Computed values

## Ni2GaAl2 intermetallic (P3m1)
DFT-PBEsol results
a-axis lattice constant: 4.005 Å
c: 4.867 Å
ρ: 5.920 g/cm³
average nearest-neighbor distance: 2.419 Å
shortest Al–X distance (X in the first shell): 2.411 Å
d_max from Al to its first coordination shell: 2.891 Å